Computed values

Task: estimate the HSE06 result for wurtzite Al0.75Sc0.25N co-doped with Mg (4.17% of cation sites) and Hf (4.17% of cation sites) (stress-free, one quasi-random Al32Sc12Hf2Mg2N48 cell).
Answer: vL along c at constant D 8.58 km/s

Task: estimate the rev-vdW-DF2 result for the reaction Ir(EtCp)* → Ir(cyclo[C(CHCH3)CHCHCHCH])* + H* on Si-terminated IrSi(011) (axes b < a < c) (remark: this method puts whole depositions too far uphill).
Answer: reaction energy for separately adsorbed reactants and products -0.31 eV

Q: What does transition-state theory on optB88-vdW//r2SCAN+rVV10 give for Hf(NO3)4 adsorbed on a full inhibitor layer of acetic acid (bound by AcOH + OH* → C2H3O2* + H2O; 3.4 per nm²), less one molecule per cell, on amorphous SiO2 with 4.1×10¹⁴ OH/cm² (1.45 nm² cell) (remark: not checked against measurements; one patch of a glass that a learned potential made; the slab has a lower form; with estimated vibrations)?
A: The Arrhenius Ea for molecular desorption at 250 °C is 1.48 eV, the log10 of the rate constant for non-dissociative desorption in s⁻¹ at 150 °C is 2.3, the log10 of the rate constant for non-dissociative desorption in s⁻¹ at 250 °C is 5.6 and the log10 of the rate constant for non-dissociative desorption in s⁻¹ at 350 °C is 7.9.

Task: estimate the r2SCAN on r2SCAN+rVV10 geometries result for an N atom (in C6H16HfN2; bonded to 2 C and Hf; one of 2 alike) of the adsorbed product of the step N-H* + N-Hf(NEtMe)3* → (N)2Hf(NEtMe)2* + HNEtMe (earlier: Hf(NEtMe)4 binds at N-H and loses NEtMe as HNEtMe) on β-Si3N4(0001) termination carrying 6.0 NH2 + 6.0 NH per nm² (coverage 0.67 per nm²) (remark: the product may have lower forms).
Answer: ground-state QTAIM charge of N -1.29 e, final-state partial charge on N from Bader analysis, including the charge of the core hole -1.20 e, Bader electrons gained by the adsorbate upon core-hole creation (overestimates the charge transfer) 0.19 and highest minus lowest initial-state N 1s core-level shift (CLS) among like atoms 0.19 eV

Q: What does r2SCAN+rVV10 give for the reaction O-H* + Zr(NMe2)4 → O-Zr(NMe2)3* + HNMe2 (Zr(NMe2)4 = tetrakis(dimethylamido)zirconium) on TiN(111), with a full layer of O in the places of the next N, and H on one O in three (0.93 nm² cell) (remark: this method missed its lab check on barriers; from a constrained structure, not a true saddle)?
A: The ΔETS (vs. separated reactants) is -1.66 eV.

Task: estimate the ωB97M-V/SMD//B3LYP-D4 result for the intermediate in the aqueous cleavage of the Si-N bond of Si(OSi(OH)3)(OH)2-NHSiH3 (a cluster model of nitride with silica on it) by HF (3 further explicit waters, etchant at 1 mol/L, associative path; at this point: adduct).
Answer: WBI of the Si–N bond to the leaving group 0.42, IAO partial charge of the central Si 1.90 e, IAO-derived partial atomic charge on the N being displaced -0.94 e and bond order (Wiberg) of the new Si–F linkage 0.49

Q: What does B2GP-PLYP-D3(BJ)//ωB97X-D3(BJ) give for the gas-phase dissociative ionization e⁻ + SiHMe(OEt) → SiH(OEt) + CH3⁺ + 2 e⁻ (remark: not checked against measurements)?
A: The thermochemical threshold Eth(0 K) is 12.01 eV.

Q: What does ωB97M-V//ωB97X-D3(BJ) give for gaseous Ge(OH)4 (name: tetrahydroxygermane)?
A: The O 2p character of the excess-electron orbital in the relaxed anion is 34 %, the Ge 4s character of the excess-electron orbital in the relaxed anion is 28 %, the Ge 4p character of the excess-electron orbital in the relaxed anion is 23 %, the H 1s character of the excess-electron orbital in the relaxed anion is 4 %, the residual weight of the relaxed anion's extra-electron orbital after projecting out the occupied free-atom shells is 8 % and the rms radius of the added electron's orbital at the anion equilibrium geometry is 1.9 angstrom.

Task: estimate the r2SCAN+rVV10 result for Ca-doped tetragonal (P42/nmc) ZrO2 with Ca on 3.12% of cation sites and compensating vacancies on 1.56% of O sites (clamped to the polar phase's (111) plane at +2% biaxial strain, in its own lowest orientation, one quasi-random Zr31CaO63 cell) (remark: the tetragonal cell is distorted, and is tetragonal only on average).
Answer: mass density 5.850 g/cc and effective polar phonon frequency 222 cm-1

Q: What does ωB97X-D3(BJ) give for the gas-phase formation of CoH(CO)3 and CH2CHCH2SiH2SiH3 from Co(CH2CHCH2)(CO)3 and Si2H6 via ligand exchange (remark: a structure keeps a stray imaginary mode)?
A: The transition-state entropy at 298 K and 1 bar (relative to the separated reactants, singlet path) is -155.1 J/(mol K) and the zero-point contribution to the transition-state enthalpy (relative to the separated reactants, singlet path) is 0.0 kJ/mol.

Task: estimate the r2SCAN ΔSCF on r2SCAN+rVV10 geometries result for a C atom (in C2H3O2; bonded to 2 O and C, and to La of the surface) of reacted acetic acid (split into C2H3O2 (on La) and H (on O)) on La2O3(0001) (hexagonal phase, clean surface) (coverage 0.83 per nm²) (remark: its lab check passed, but had no case like this; other products may be lower; a little less sure, as it converged slowly).
Answer: C 1s binding energy (referenced to the vacuum level of the adsorbate-free surface, calibrated to one measured line) 293.18 eV

Task: estimate the r2SCAN+rVV10 result for one H2 molecule in amorphous organosilicate dielectric (SiCOH) averaging 0.67 methyl groups per silicon atom (simulated as Si27C18O45H54) (at one cell's lowest site, centred 3.07 Å from the nearest atom of the undisturbed glass, closest contact H to O 2.88 Å) (remark: not checked against measurements; the glass is a bond-switching model).
Answer: solution energy E_sol (gas-phase reference, negative = bound) -0.11 eV and zero-point vibrational energy (ZPVE) correction to the solution energy 0.04 eV

Q: What does HSE06 on r2SCAN+rVV10 geometries give for Ca-substituted ZnO in the rocksalt structure (Ca cation-site fraction 8.33%) (stress-free, one quasi-random Zn44Ca4O48 cell) (remark: not checked against measurements)?
A: The valence band top measured from that of the wurtzite phase, using anion alignment is 0.07 eV and the CBO with respect to the wurtzite phase (anion-aligned, positive if higher than in wurtzite) is 0.28 eV.

Q: What does transition-state theory on r2SCAN+rVV10 (no better than guessing on published processes) give for the initial uptake of MoCl5 after the inhibitor trimethoxy(propyl)silane (100 Pa; a full layer wherever it stays) on a-Si3N4 (4.3 NH2/nm², 4.3 NH/nm²) vs. a-SiO2 (4.1 OH/nm²) (precursor at 10 Pa) (remark: this method missed its lab check on sticking probabilities; first steps on ideal surfaces, not a film's selectivity; one patch of a glass that a learned potential made; the slab has a lower form; this approach missed its lab check on selectivity; uptake on Si3N4 may be too high; uptake on SiO2 may be too low)?
A: The log10 of the relative uptake rate, Si3N4 vs. SiO2, at 250 °C is 1.0, the log10 of the relative uptake rate, Si3N4 vs. SiO2, at 400 °C is 1.7 and the log10 of the relative uptake rate, Si3N4 vs. SiO2, at 550 °C is 1.7.

Q: What does LAK give for L10 PdZn in P4/mmm, #123 (r2SCAN structure)?
A: The Sharvin conductance per unit area through the (001) plane is 0.916 ×10¹⁵ S/m², the Sharvin conductance per unit area through the (100) plane is 0.631 ×10¹⁵ S/m², the Sharvin conductance per unit area through the (110) plane is 0.539 ×10¹⁵ S/m², the Sharvin conductance per unit area through the (101) plane is 0.701 ×10¹⁵ S/m² and the Sharvin conductance per unit area through the (111) plane is 0.666 ×10¹⁵ S/m².

Q: What does r2SCAN give for an O atom (bonded to 2 In and 1 Zn; 3.77 Å from the defect) at an O vacancy (charge 0; the missing O was bonded to 4 In; nearest metals In at 1.9 Å, In at 2.1 Å, In at 2.2 Å, In at 2.4 Å and Zn at 3.5 Å) in amorphous indium zinc oxide with an atomic In:Zn ratio of 1:1 (remark: not checked against measurements; a learned potential made the glass; it may ionize in a larger cell; with the core hole its sign may differ)?
A: The ΔEB(O 1s, initial state) with respect to the pristine-film O average is -0.01 eV and the O 1s binding energy shift in the initial-state approximation, relative to the same atom without the defect is -0.06 eV.

Q: What does HSE06 + transition-state theory with a kT/h prefactor give for a twofold-coordinated N with a dangling bond (bonded to two Si) near Si3N4/Al0.25Ga0.75N interfaces on polar Al0.25Ga0.75N faces (5.2 Å into the amorphous Si3N4 from interface 1, the metal face, (0001), of Al0.25Ga0.75N against Si3N4, total charge 0, reaction: N• + H2 → N-H + H) (remark: one path at one site in one model; not checked against measurements)?
A: The base-10 logarithm of the zero-point-corrected forward rate in s⁻¹ at 125 °C is 5.7, the base-10 logarithm of the zero-point-corrected forward rate in s⁻¹ at 400 °C is 8.9, the log10 of the backward rate constant in s⁻¹, including ZPE correction, at 125 °C is 3.3 and the log10 of the backward rate constant in s⁻¹, including ZPE correction, at 400 °C is 7.5.

Q: What does r2SCAN on r2SCAN+rVV10 geometries give for a C atom (bonded to 3 F and C) of intact adsorbed CF3COOH on clean Cu(111) (coverage 1.14 per nm²)?
A: The ground-state QTAIM charge of C is 1.94 e.

Q: What does HSE06-D3(BJ)//r2SCAN+rVV10 give for the etch step (*Si)GeH(OH)2 + HF(g) + H2O(g) → *SiH + GeHF(OH)2(g) + H2O(g) (HF breaking the last Ge-Si back bond, with H2O as the proton's relay) on Si(111), with one H on each top Si atom (1.15 nm² cell) (remark: not checked against measurements)?
A: The co-adsorption energy of the two reactant molecules (negative if bound) is -1.09 eV, the overall reaction energy (isolated reactants to isolated products) is -0.02 eV, the reaction energy before product desorption (relative to isolated reactants) is -0.75 eV and the energy cost of releasing both volatile products from the surface into the gas phase is 0.73 eV.

Q: What does scalar-relativistic LDA give for the nitrogen–cobalt neutral-atom pair in isolation (lowest electronic state found, head-on collision, by centre-of-mass energy) (remark: not checked against measurements)?
A: The distance of closest approach at 1 eV is 1.153 angstrom, the distance of closest approach at 3 eV is 1.115 angstrom, the distance of closest approach at 10 eV is 1.024 angstrom, the distance of closest approach at 30 eV is 0.883 angstrom, the distance of closest approach at 100 eV is 0.697 angstrom and the distance of closest approach at 300 eV is 0.534 angstrom.

Task: estimate the r2SCAN result for tetragonal P42/nmc ZrO2 co-doped with La on 3.12% of cation sites and Cl on 1.56% of anion sites (stress-free, one quasi-random Zr31LaO63Cl cell) (remark: not checked against measurements; the tetragonal cell is distorted, and is tetragonal only on average).
Answer: shortest pseudocubic lattice parameter 5.147 angstrom, intermediate edge length of the pseudocubic cell 5.149 angstrom and longest pseudocubic lattice parameter 5.322 angstrom

Task: estimate the ωB97M-V/SMD//B3LYP-D4 with no outer waters result for the aqueous conversion of [CeCl2(OH)(H2O)5] (dodecahedral, doublet) to [CeCl2(OH)(H2O)3] (octahedral, doublet) (balanced by liquid water) (remark: not checked against measurements).
Answer: standard-state Gibbs free energy change (25 °C) 6.0 kJ mol⁻¹

Task: estimate the LAK + defect scattering theory result for a Cl interstitial in Al3Zr in Pm-3m, #221 (remark: not checked against measurements).
Answer: Δρ0/c in the dilute limit 16.7 μΩ cm per at.%

Q: What does r2SCAN give for fcc-Cu(111)/rs-TiN(111)/fcc-Cu(111) with an Ti-terminated, 7-atomic-layer TiN film (listed from the bottom up, matched at 13:9:13 surface cells, strained by up to 1%, each crystal's close-packed rows turned from the last one's by 14° then 14°, the two leads aligned) (remark: this method missed its lab check; an idealized interface)?
A: The work of adhesion between the TiN and the upper Cu is 3.70 J/m2.